{"compound": "tetragonal Zn4Ga4Al", "space_group": "I4/mmm", "method": "DFT-r2SCAN", "reflectance at 450 nm [%]": 90, "reflectance at 550 nm [%]": 88, "reflectance at 633 nm [%]": 86, "reflectance at 650 nm [%]": 85}
{"compound": "monoclinic Rb4CuSb2Cl12", "space_group": "C2/m", "method": "r2SCAN+rVV10", "minimum copper–chlorine bond distance d_min [Å]": 2.33, "minimum antimony–chlorine bond distance d_min [Å]": 2.47, "minimum rubidium–chlorine bond distance d_min [Å]": 3.44}
{"compound": "Ca2Ni3PdGe4", "space_group": "P-4m2", "method": "DFT-r2SCAN", "mean atomic volume [Å^3/atom]": 17}
{"compound": "orthorhombic MgAg2Ga4", "space_group": "Imm2", "method": "DFT-r2SCAN", "size of the Ga NMR quadrupolar coupling C_Q [MHz]": 13.5, "highest NQR transition frequency for Ga [MHz]": 6.92}
{"compound": "tetragonal Ca2NiPd3Sb4", "space_group": "P-4m2", "method": "DFT-r2SCAN", "avg. Bader charge (Ca) [e]": 1.46, "avg. Bader charge (Ni) [e]": -0.23, "avg. Bader charge (Pd) [e]": -0.75, "avg. Bader charge (Sb) [e]": -0.11}
{"compound": "Zr2PdPtCu2Al2", "space_group": "P-4m2", "method": "DFT-r2SCAN", "reflectance at 450 nm [%]": 41, "reflectance at 550 nm [%]": 42, "reflectance at 633 nm [%]": 48, "reflectance at 650 nm [%]": 50}
{"compound": "monoclinic CsMgGaBr4", "space_group": "P21/m", "method": "r2SCAN+rVV10 shifted to the HSE06 gap", "optical absorption edge at 1 μm⁻¹ (direct transitions only) [eV]": 3.92, "calculated absorption onset energy minus bandgap [eV]": 0.01, "optical absorption edge at 10 μm⁻¹ (direct transitions only) [eV]": 4.18, "direct absorption coefficient at 589 nm [per μm]": 0.00, "ideal solar cell efficiency η (thickness L = 0.5 μm, direct absorption) [%]": 0.1}
{"compound": "tetragonal Rh2ZnAl", "space_group": "P4/mmm", "method": "DFT-r2SCAN", "bulk elastic modulus [GPa]": 207}